Simulation summary

bare Ru(0001) surface, band of the skeletal bend at N bonded to two C, Hf and Ru (the lower in wavenumber of 2 such; one mode per cell) at the reacting site after the step Hf(NMe2)4 → Hf(NMe2)3* + NMe2*, cell area 1.0 nm² | PBEsol (remark: not checked against measurements; the product may have lower forms) | integrated IR absorption intensity per cell, polarised along the surface normal 0.2 km/mol